Calculated properties

FePb₄ [P4/mcc, tetragonal] / MS1 / calculated band gap 0.00 eV
InMg₅Ni [P4/mmm, tetragonal] / PBEsol+DMFT / calculated band gap 0.00 eV